At the optB88-vdW level, PtPBr (P3m1) shows a D(E) averaged from about 0.4 eV below to about 0.4 eV above E_F of 0.128 states/eV per atom.
According to GGA-PBE, Sc₄Al₃Ru (Im3̄m) has an E_f of -0.50 eV per atom.